Computed values

Compound; Symmetry; Case; Method; Remark; Result
reidite (zirconium silicate); -; substitutional Mg impurity at the Zr site (Mg_{Zr}), 1 out of 8; HSE06; -; substitution energy E_sub 9.3 eV
OsBiSe; P2₁/c; (010) slab, 16.0 Å thick; OFR2; -; calculated lowest direct band-gap energy E_dir 0.198 eV
cesium manganese bromide; P6₃/mmc; (101̄0) slab, 13.1 Å thick; r2SCAN+rVV10; not the ground state; E_vac − E_CBM 2.7 eV
VBr2; P-3m1; neutral Br vacancy, 27-atom cell, V-rich; HSE06+D3(BJ); "not the ground state; doubtful: it includes the strain energy of another functional's geometry"; E_f 2.0 eV